First-principles data

r2SCAN gives a Mo_Pb center in ordered PbZr0.5Ti0.5O3 (space group R3m) (at the 3a Wyckoff position with 9 O nearest neighbours, average distance 2.77 Å) a shortest Mo–O separation, defect charge +1 of 1.98 Å, a Mo dopant offset from the lattice site at q = +1 of 0.75 Å, a shortest Mo–O separation, defect charge -1 of 2.14 Å, a Mo dopant offset from the lattice site at q = -1 of 1.45 Å, a shortest Mo–O separation, defect charge -2 of 2.14 Å and a Mo dopant offset from the lattice site at q = -2 of 1.41 Å.

DD-RSH-CAM gives a Mo_i center in zircon-type hafnium silicate a shortest Mo–O separation, defect charge +6 of 1.70 Å, a shortest Mo–O separation, defect charge +5 of 1.71 Å, a shortest Mo–O separation, defect charge +3 of 2.00 Å, a shortest Mo–O separation, defect charge +2 of 2.07 Å, a shortest Mo–O separation, defect charge +1 of 2.13 Å and a shortest Mo–O separation, defect charge 0 of 2.16 Å.

HSE06 predicts that a Mo_Ba center in tetragonal perovskite barium titanate (remark: the perfect host is probably unstable at 0 K; this charge state isn't settled) has a shortest Mo–O separation, defect charge +4 of 1.64 Å, a Mo dopant offset from the lattice site at q = +4 of 1.17 Å, a shortest Mo–O separation, defect charge +3 of 1.64 Å, a Mo dopant offset from the lattice site at q = +3 of 1.10 Å, a shortest Mo–O separation, defect charge +2 of 1.96 Å and a Mo dopant offset from the lattice site at q = +2 of 0.98 Å.

DD-RSH-CAM gives a Mo_Y center in YAG (YAG) (space group Ia-3d) a shortest Mo–O separation, defect charge 0 of 2.12 Å, a Mo dopant offset from the lattice site at q = 0 of 0.08 Å, a shortest Mo–O separation, defect charge -1 of 2.25 Å and a Mo dopant offset from the lattice site at q = -1 of 0.01 Å.

r2SCAN gives Mo on Y's site in rhombohedral YOF (space group R-3m) a shortest Mo–O separation, defect charge -1 of 2.07 Å, a Mo dopant offset from the lattice site at q = -1 of 0.74 Å, a shortest Mo–O separation, defect charge -2 of 2.07 Å, a Mo dopant offset from the lattice site at q = -2 of 0.93 Å, a shortest Mo–O separation, defect charge -3 of 2.08 Å and a Mo dopant offset from the lattice site at q = -3 of 1.06 Å.

DD-RSH-CAM predicts that a Mo_i center in LiNbO3-type lithium tantalate (remark: the guest may have taken a host atom's site) has a shortest Mo–O separation, defect charge +6 of 1.79 Å, a shortest Mo–O separation, defect charge +5 of 1.79 Å, a shortest Mo–O separation, defect charge +4 of 1.94 Å, a shortest Mo–O separation, defect charge +3 of 2.08 Å and a shortest Mo–O separation, defect charge +2 of 2.11 Å.

HSE06 predicts that Mo on Mg's site in MgAl2O4 spinel (space group Fd-3m) has a shortest Mo–O separation, defect charge +4 of 1.75 Å, a Mo dopant offset from the lattice site at q = +4 of 0.00 Å, a shortest Mo–O separation, defect charge +3 of 1.82 Å, a Mo dopant offset from the lattice site at q = +3 of 0.01 Å, a shortest Mo–O separation, defect charge +2 of 1.90 Å and a Mo dopant offset from the lattice site at q = +2 of 0.01 Å.

DD-RSH-CAM predicts that interstitial Mo in wurtzite BeO (space group P63mc) has a shortest Mo–O separation, defect charge +3 of 1.98 Å, a shortest Mo–O separation, defect charge +2 of 2.03 Å, a shortest Mo–O separation, defect charge +1 of 2.07 Å, a shortest Mo–Be separation, defect charge 0 of 2.07 Å and a shortest Mo–Be separation, defect charge -4 of 2.00 Å.

HSE06 predicts that a Mo_W center in tungsten trioxide (space group P21/c) has a shortest Mo–O separation, defect charge +2 of 1.73 Å, a Mo dopant offset from the lattice site at q = +2 of 0.43 Å, a shortest Mo–O separation, defect charge 0 of 1.71 Å, a Mo dopant offset from the lattice site at q = 0 of 0.03 Å, a shortest Mo–O separation, defect charge -2 of 1.71 Å and a Mo dopant offset from the lattice site at q = -2 of 0.14 Å.

DD-RSH-CAM predicts that a Mo_Ga center in beta-gallium oxide (space group C2/m) (4i site, CN = 4 (O), mean d = 1.85 Å) has a shortest Mo–O separation, defect charge 0 of 1.88 Å and a Mo dopant offset from the lattice site at q = 0 of 0.38 Å.